Calculated properties

With r2SCAN+rVV10, against HSE06's band edges, we obtain for a H interstitial in Hg3W8S16 (P-3m1) a formation energy of interstitial H⁺ with the Fermi level at the valence band maximum of 0.15 eV.

With r2SCAN, against HSE06's band edges, we obtain for a H interstitial in Mg12TeS11 (P2_1/m) a formation energy of interstitial H⁺ with the Fermi level at the valence band maximum of 1.57 eV.